{"compound": "m-zirconia", "system": "Re(Zr) defect, total magnetic moment 1 μB for q = +2 and 2 μB for q = +1", "method": "HISS", "remark": "the host also self-traps holes; from an extrapolated curve; such barriers missed their lab check, and real ones can be far lower", "classical capture barrier from the configuration-coordinate curves (hole capture at charge +1) [eV]": 0.43}
{"compound": "alpha-alumina", "system": "P(O) defect, net magnetization 1 μB (q = +2), 0 μB (q = +1), metastable geometry for q = +1", "method": "HSE", "remark": "one charge is never the lowest (negative U); from an extrapolated curve; such barriers missed their lab check, and real ones can be far lower", "classical capture barrier from the configuration-coordinate curves (hole capture at charge +1) [eV]": 0.49}